DFT results

Compound & System & Method & Remark & Switching barrier [meV per 5-atom cell] \\
\hline
α-In$_{2}$Se$_{3}$-like monolayer In$_{2}$S$_{3}$ & biaxially strained by +1%, homogeneous polarization reversal with the lattice clamped & r2SCAN & not checked against measurements & 52.15 \\
α-In$_{2}$Se$_{3}$-like monolayer Ga$_{2}$Se$_{3}$ & biaxially strained by -1%, homogeneous polarization reversal with the lattice clamped & HSE06 on r²SCAN+rVV10 geometries & not checked against measurements; not at this method's own saddle & 40.82 \\